With phonons alone in r2SCAN, at 300 K, we obtain for cubic intermetallic Ti₂MoIr [Fm3̄m] an electronic mean free path ℓ at room temperature of 5.1 nm.

Calculations on InO$_3$Rb$_2$Sb [R3m] with r2SCAN with spin-orbit coupling yield a Rashba parameter at the conduction band minimum (r2SCAN) of 0.11 eV Å and a valence-band-edge valley splitting calculated with r²SCAN of 0.000 meV.

Calculations on Cu$_2$KS$_4$Ta [Ama2] (metal: K) with r2SCAN+rVV10 yield a reductive stability limit versus potassium metal of 2.13 V, a K capacity of the first reduction step of 28 mAh/g, an anodic limit vs. K of 2.73 V and a Q$_{ox}$ (first step, K extraction) of 56 mAh/g.

Calculations on B$_2$BaS$_4$ [P4/nbm] (temperature: 300) with DFT-r2SCAN yield a κ$_L$ along the highest-κ direction at room temperature (r2SCAN, BTE) of 18.74 W/(m K), an isotope-pure κ$_{ph}$ at room temperature, averaged over directions (BTE, r2SCAN) of 8.78 W/(m K), a proportion of heat-carrying phonon scattering due to four-phonon interactions in an r2SCAN BTE calculation at room temperature of 6 % and a thermal-conductivity-weighted median phonon mean free path at room temperature from r2SCAN BTE calculations of 21.2 nm.

Calculations on Br$_3$CaISr [P2$_1$] with DFT-HSE06 yield a calculated direct band gap of 5.04 eV and a calculated band gap including spin-orbit coupling of 4.78 eV.

Calculations on N$_3$NbO$_2$Ti$_2$ [Cmcm] with DFT-r2SCAN yield a formation enthalpy of -2.11 eV/atom.

With r2SCAN+D4, we obtain for Au$_2$O$_4$S [Ccce] a conduction-band density of states effective mass of 0.91 m_e, a minimum interband spacing to the next-higher band over near-edge electron states of 1.73 eV, an electron effective mass in the lightest direction of 0.48 m_e, a maximum directional electron effective mass of 1.77 m_e, a vertical energy gap from the conduction band edge to the next band up of 2.17 eV and a valence-band DOS effective mass of 0.91 m_e.

Calculations on AsClHg$_3$S$_4$ [P31c] with r2SCAN+rVV10 yield a net magnetization of 0.00 Bohr magnetons per atom.

With DFT-r2SCAN, we obtain for BrSSc [P4$_2$/mmc] a mass density of 3.43 g/cm3, a formation energy with respect to competing phases of 16 meV per atom and an E$_{coh}$ per atom of 4.86 eV/atom.

With DFT-r2SCAN, we obtain for FeIr$_4$Rh [Cmmm] a net magnetization of 0.00 Bohr magnetons per atom.

Calculations on InLu$_2$Pd$_2$ [P4/mbm] with r2SCAN, for the best-conducting or the mean polarisation yield a first plasmon energy E$_p$ (best-conducting or mean polarisation) of 13.47 eV.

With DFT-r2SCAN, we obtain for GaSe$_2$Tl [I4/mcm] a formation enthalpy of -0.68 eV/atom.

With DFT-PBEsol, we obtain for CsNb9S18 [P-6m2] a net magnetization of 0.00 Bohr magnetons per atom.

Calculations on AgCs$_2$F$_6$Ga [C2/m] with DFT-HSE06 yield a calculated bandgap of 4.99 eV.

With vdW-DF-cx, we obtain for HgRaSTe [Cmc2$_1$] a formation enthalpy of -1.09 eV/atom.

With r2SCAN+rVV10, we obtain for Cu$_3$NbSSe$_3$ [R3m] a mass density of 5.31 g/cm3, a formation energy with respect to competing phases of -1 meV per atom and an E$_{coh}$ per atom of 4.40 eV/atom.

Calculations on Ca$_7$GeN$_6$ [Pbcn] with DFT-r2SCAN yield a static dielectric constant ε$_0$ of 18.8.

Calculations on AgISnTe [P3m1] with DFT-r2SCAN yield a mass density of 5.80 g/cm3, a formation energy with respect to competing phases of 53 meV per atom and an E$_{coh}$ per atom of 2.67 eV/atom.

Calculations on TaVRe2 [Fm-3m] with phonons alone in r2SCAN, at 300 K yield a mean free path of conduction electrons at room temperature with the r2SCAN meta-GGA of 22.9 nm.

With r2SCAN, of the electrons alone, we obtain for ClInTe [Pnnm] a birefringence of 0.459 and an index of refraction of 2.406.

Calculations on Cd$_3$O$_{12}$Si$_3$Tb$_2$ [Ia$\bar{3}$d] with DFT-PBEsol yield a V/N of 12.2 A^3/atom.

Calculations on N$_2$TlZr [P6$_3$/mmc] with DFT-r2SCAN yield a formation energy with respect to competing phases of 536 meV per atom and a DOS(E$_F$) of 0.44 per eV per atom.

With at 0 K, r2SCAN, we obtain for LaNbO$_6$Ti [Pc] a maximum r$_{ij}$^S of 17.37 pm/V, a clamped Pockels figure of merit n³r maximised over direction of 212.6 pm/V and a highest ratio of constant-strain n³r to relative permittivity along the field of 4.08 pm/V.

With DFT-r2SCAN, we obtain for CFLa$_2$ [Fd$\bar{3}$m] a mass density of 6.54 g/cm3, a formation energy with respect to competing phases of 2 meV per atom, an E$_{coh}$ per atom of 5.76 eV/atom and a DOS(E$_F$) of 0.38 per eV per atom.